Simulation summary

Formula	Space group	System	Method	Remark	Result
CaBi2	Cmcm	(010) surface, 8.4 Å film	PBE	doubtful: it includes the strain energy of another functional's geometry	surface energy 0.53 J/m2
Al2AsSb	P-4m2	-	PBE0@PBE	-	calculated widest gap near the Fermi level 1.916 eV; calculated gap between filled and empty levels 1.916 eV